DFT results

formula	symmetry	theory	result
NbGa3	Fmmm	GGA-PBE	lattice constant a 5.408 Å; lattice constant b 5.409 Å; lattice constant c 8.797 Å; density 7.797 g/cm³; mean distance to the nearest neighbour 2.704 Å; mean distance from Ga to its 12 nearest neighbours 2.844 Å
wurtzite magnesium sulfide	-	WC	calculated widest gap near the Fermi level 3.295 eV; calculated gap between filled and empty levels 3.295 eV